Computed values

Formula, Space group, Functional, Elastic constant C33 [GPa], Elastic constant C44 [GPa], Poisson's ratio (Hill average), Longitudinal speed of sound in a polycrystal [km/s], Transverse speed of sound in a polycrystal [km/s], Elastic Debye temperature [K]
Li₇SbO₆, "R3, #146", PBEsol, 167.6, 71.40, 0.244, 7.032, 4.090, 644.1